{"formula": "Rb2P3N3", "sg": "Fmmm", "xc": "DFT-r2SCAN", "remark": "doubtful: the cell and its end members may not have kept one structure", "energy relative to the composition-weighted average of RbN3 and RbP3 in their I4/mcm forms [meV/atom]": 137.5}